detailed balance with unit sticking on optB88-vdW//rev-vdW-DF2 run on Al(C2H5)2(acac) adsorbed on Al/Cu-terminated η2-CuAl(001) (axes b < c < a), acac: acetylacetonate (remark: the same calculation in rev-vdW-DF2 missed its lab check on binding energies) finished: log10 of the desorption rate constant in s⁻¹ (200 °C) = -5.8, log10 of the desorption rate constant in s⁻¹ (300 °C) = -1.2, log10 of the desorption rate constant in s⁻¹ (400 °C) = 2.0